Computed values

Compound & System & Functional & Remark & Lower limit of log10 of the uptake rate on Ru(0001) over that on Ta2O5 (150 °C) & Upper limit of log10 of the uptake rate on Ru(0001) over that on Ta2O5 (150 °C) \\
\hline
bare ruthenium(0001) versus amorphous Ta$_2$O$_5$, OH coverage 4.7 nm⁻² & initial uptake of bis(cyclopentadienyl)ruthenium with no inhibitor, precursor at 10 Pa & transition-state theory on optB88-vdW//r²SCAN+rVV10 (no better than guessing on published processes) & r2SCAN+rVV10 missed its lab check on sticking probabilities; first steps on ideal surfaces, not a film's selectivity; one patch of a glass that a learned potential made; the limits are for a further step that takes 1 s or no time; the slab has a lower form; this approach missed its lab check on selectivity; uptake on Ru(0001) may be too high & 0.0 & 11.6 \\